First-principles data

According to hybrid DFT (HSE06), the point defect Nb_Y in rhombohedral yttrium oxyfluoride has a nearest-neighbour Nb–O distance, charge state -2 of 2.05 angstrom, a Nb displacement from the ideal lattice site, charge state -2 of 0.84 angstrom, a nearest-neighbour Nb–O distance, charge state -3 of 2.17 angstrom and a Nb displacement from the ideal lattice site, charge state -3 of 0.88 angstrom.